DFT results

Compound; Space group; System; Method; Remark; Result
H-covered (000-1) surface of GaN; -; reaction H* + H* → H2(g) (recombinative desorption) at two neighbouring top atoms (N-H and N-H), H on 3 of every 4 surface atoms, 1.05 nm² slab cell; RPBE//r2SCAN+rVV10; not checked against measurements; reaction energy with products at infinite separation 4.53 eV
hydroxylated α-cristobalite SiO2(101) with 4.9 single silanols per nm²; -; "reaction Hf-O-H* + ZrCl4 → Hf-O-ZrCl3* + HCl (next cycle's ligand exchange; following O-H* + HfCl4 → O-HfCl3* + HCl and then O-HfCl3* + H2O → O-HfCl2(OH)* + HCl and then O-HfCl2(OH)* + H2O → O-HfCl(OH)2* + HCl and then O-HfCl(OH)2* + H2O → O-Hf(OH)3* + HCl; the grafted Hf is bonded to one O and one OH of the surface), 1.63 nm² supercell"; r2SCAN+rVV10; -; "Bader charge of reacting O (TS) -1.27 e; Bader charge of reacting H (TS) 0.41 e; Bader charge of reacting Zr (TS) 2.51 e; Bader charge of reacting Cl (TS) -0.40 e"
zincblende GaN with 18.8% Ge and 6.25% charge-compensating vacancies on the cation sublattice; -; no applied stress, one SQS realization with cell contents Ga36Ge9N48; r2SCAN+rVV10; not checked against measurements; unit-cell dimension a 4.475 Å
H-elimination step cyclo[CCCH2CH2CCHCH2CH]* → cyclo[CCCH2CH2CCCH2CH]* + H* on an Ru(0001) slab; -; -; harmonic transition-state theory on optB88-vdW//rev-vdW-DF2; the same calculation in rev-vdW-DF2 missed its lab check on barriers; "log10 kf(200 °C) in s⁻¹ 10.7; log10 kf(300 °C) in s⁻¹ 11.2; log10 kf(400 °C) in s⁻¹ 11.5; log10 of the reverse reaction rate per site in s⁻¹ at unit coverages and 300 °C 7.4"
Lu4C7; No. 14; DFT-r2SCAN optimised structure, a0 < c0 < b0; r2SCAN + Boltzmann transport with a constant relaxation time; "this method missed its lab check on Hall coefficients for a constant mean free path; its Fermi surface is small, so slight doping could change this greatly; it has a gap, or nearly one, in some functional, so may be no metal; the mean Hall coefficient's sign depends on the scattering that is assumed; so anisotropic that a polycrystal's value can lie far from the mean"; low-field ordinary Hall constant at 295 K, averaged over field directions (positive if hole-like) -45.3 ×10⁻¹⁰ m³/C
bare tetragonal W2N(001), of the β-Mo2N type; -; "surface N atom (bonded to 6 W; 2.3 Å below the surface's top heavy atom; one of 8 alike)"; RPBE ΔSCF on r2SCAN+rVV10 geometries; "its lab check passed, but had no case like this; the surface is metastable, as it has a lower form"; "nitrogen 1s electron binding energy below the Fermi level after calibration against a single experimental peak 398.82 eV; ΔBE(N 1s) vs. the substrate peak 0.23 eV"
surface vacancy V_Ni on L1_2-structured Ni3Si(111) with a mixed Ni–Si top layer; -; ideal bulk-truncated surface; RPBE; "the same calculation in r2SCAN missed its lab check on pure metals' adatoms; uses lower magnetic states in which it wasn't relaxed"; "barrier height for migration 0.62 eV; sum of formation and migration energies for diffusion, stoichiometric composition at 300 °C 1.37 eV"
H3PO4-promoted aqueous hydrolysis of the B–O bond in the borosilicate glass model cluster B(OH)2–OSi(OH)3; -; 1 M etchant, 3 more waters treated explicitly, associative channel; ωB97M-V/C-PCM//B3LYP-D4; this method missed its lab check; "Gibbs free energy of association of the separated reactants into the reactant complex at 25 °C 14.6 kJ/mol; activation free energy from the separated reactants to the first transition state (B–O bond formation) at 25 °C 46.8 kJ/mol; Gibbs free energy of the first intermediate (adduct) relative to the separated reactants at 25 °C 45.7 kJ/mol; G(INT2, adduct) − G(separated reactants) at 25 °C 54.3 kJ/mol; G(product complex) − G(separated reactants) at 25 °C 38.3 kJ/mol"
MoH(CO)3 on the (110) surface of molybdenum; -; -; rev-vdW-DF2; -; "adsorbate net charge from Bader charge analysis -2.75 e; change in work function due to adsorption of one adsorbate per 1.12 nm² 0.18 eV; maximum harmonic vibrational wavenumber of the adsorbate 1439 cm-1"
the gas-phase dissociation Ni(PMe3)⁺ → Ni⁺ + PMe3; -; -; ωB97M-V//ωB97X-D3(BJ); "not checked against measurements; unsure, as CCSD(T) disagrees; the double hybrid and the other functionals disagree"; energy change on dissociation at 0 K 3.35 eV
Mo5Si3; I4/mcm; Si vacancy; r2SCAN + transition-state theory with r2SCAN vibrations; "this method missed its lab check on diffusion in compounds; a lower path may exist"; lg D of the defect itself, ⊥ c, 300 °C, D in cm² s⁻¹ -49.5
clean Cu2O(111) slab; -; reaction Cu* + Al(CH3)3(g) → [1 Al in Cu's place, with 2 CH3 adsorbed]* + Cu(CH3)(g) at a top Cu atom (originally bonded to 1 O), 1.24 nm² supercell; r2SCAN+rVV10; not checked against measurements; conversion energy ΔE_conv -1.41 eV
gaseous W(tBu)Cl5; -; name: (tert-butyl)pentachlorotungsten; binary-encounter-Bethe (BEB) theory on Hartree-Fock orbitals with an ωB97M-V threshold; "not checked against measurements; Hartree-Fock's electronic state may differ from DFT's"; "maximum total electron-impact ionization cross section 29.1 Å²; electron ionization (EI) cross-section peak energy 74 eV"
neutral Rb atom interacting with a neutral Ru atom in vacuum; -; lowest state identified, negative values mean the ruthenium end is negative; scalar-relativistic r2SCAN; -; "net electric dipole at a pair distance of 1.3 Å 0.47 D; net electric dipole at a pair distance of 1.4 Å 0.15 D; net electric dipole at a pair distance of 1.5 Å 0.05 D; net electric dipole at a pair distance of 1.6 Å -0.54 D; net electric dipole at a pair distance of 1.8 Å -1.84 D; net electric dipole at a pair distance of 2 Å -3.18 D"
neutral Rb atom interacting with a neutral Hg atom in vacuum; -; head-on impact, CM-frame energies, lowest electronic state obtained; scalar-relativistic MP2; not checked against measurements; "distance of closest approach at 1 eV 2.659 Å; distance of closest approach at 3 eV 2.301 Å; distance of closest approach at 10 eV 1.887 Å; distance of closest approach at 30 eV 1.547 Å; distance of closest approach at 100 eV 1.225 Å; distance of closest approach at 300 eV 0.969 Å"
ferroelectric orthorhombic HfO2; -; titanium-for-hafnium substitution (Ti_{Hf}), minimum-energy configuration at every charge state; r2SCAN; "the supercell may bias an open shell's anisotropy; not checked against measurements"; "lowest principal value of the elastic dipole tensor for q = -1, EF = E_VBM (positive = expansive) -3.1 eV; intermediate principal value of the elastic dipole tensor (positive = expansive) for charge state -1, Fermi level at the VBM -1.9 eV; highest elastic dipole principal value for the defect with charge -1, Fermi level at the top of the valence band (expansion positive) 0.3 eV"